Computed values

| Crystal | Symmetry | Case | experiment | Method | Remark | Result |
|---|---|---|---|---|---|---|
| TaPtSe2Te2 | Pm | sheet, 2 layers | - | optB88-vdW | - | cleavage energy 0.40 J/m² |
| Cu2ZnAl2 | Pmmn | - | - | OFR2 | - | calculated band gap 0.00 eV |
| CoPtNi2Al4 | P4mm | Mn substituting for Co, 1 in 4 | - | DFT-r2SCAN | doubtful: it includes the strain energy of another functional's geometry | substitution energy 0.96 eV |
| HfZr2Pd | P4/mmm | copper substitutional on palladium, site fraction 1/8 | - | DFT-PBEsol | - | substitution energy 1.08 eV |
| (101)-oriented Tl2MnCl2Br4 surface | I4/mmm | t_film = 5.7 Å | - | DFT-HSE06 | - | mean distance to the nearest neighbour 2.572 Å; distance between the film's outermost nuclei 2.895 Å; shortest distance between two atoms 2.267 Å |
| CdS | R3m | neutral S vacancy (site 4 of 4), 32-atom cell | undoped CdS (P63mc): band gap 2.45 eV (298 K) | TASK | - | calculated widest gap near the Fermi level 2.306 eV; calculated gap between filled and empty levels 2.306 eV |
| (100)-oriented K2CuVS4 surface | Fddd | t_film = 4.0 Å | - | DFT-r2SCAN | - | largest spin moment on one atom 2.285 μB |
| Mg2Rh | P-62m | - | - | PET-OMat-S (machine-learned potential) | - | bulk modulus 79 GPa |
| TiNbVIr | - | (110)-cut slab, approximately 13 Å thick, with Pt on the outermost Ir sites | - | DFT-r2SCAN | - | density of states within about 0.2 eV of the Fermi level 0.828 states/eV per atom |
| AgPd3Zn2Si4 | C2 | - | - | DFT-PBEsol | - | density of states within about 0.4 eV of the Fermi level 0.284 states/eV per atom; shear modulus (Hill average) 40.78 GPa; Young's modulus (Hill average) 110.2 GPa; highest zone-centre vibration of the computed cell 412.7 cm⁻¹; energy of mixing from Pd2ZnSi2 and Ag2ZnSi2 in the C2/m structure -8.588 meV/atom; Poisson's ratio (Hill average) 0.351 |
| diindium trisulfide (In2S3) | Cm | 2D sheet, thickness of 3 layers | - | mTASK | - | hole mass (harmonic mean over directions) 0.826 m_e |
| Ba2SiSe2S2 | P21/m | - | - | MACE-MPA-0 (machine-learned potential) | - | bulk modulus 28 GPa |